Simulation summary

Ga6AlAsSb6 (No. 44), neutral antisite aluminum on the antimony sublattice (site 3 of 3), vs. pure elements, 28 atoms/cell by MACE-MPA-0 (machine-learned potential) → formation energy 1.18 eV
Pt2Cu3 (No. 6), neutral nitrogen interstitial, in the copper-rich limit, using a cell of 30 atoms by SevenNet-0 (machine-learned potential) → formation energy 1.75 eV
Sr3AsClBr2 (P4/mmm), neutral Br-on-Cl antisite, 28-atom cell, from the pure elements by PBEsol → formation energy 0.28 eV
HfTiInN (No. 164), neutral antisite hafnium on the titanium sublattice, vs. pure elements, 32 atoms/cell by r2SCAN → formation energy 0.21 eV